{"formula": "Hf2FeIr2CuGa2", "sg": "P-4m2", "case": "neutral Ga-on-Cu antisite, 32-atom cell, from the pure elements", "xc": "r2SCAN meta-GGA", "ΔE_f [eV]": 0.39}
{"formula": "Ga8P5As3", "sg": "P3m1", "case": "Zn substituting for Ga (site 2 of 8), 1 in 24", "xc": "PET-OMat-S+D3(BJ) (machine-learned potential)", "substitution energy E_sub [eV]": 0.62}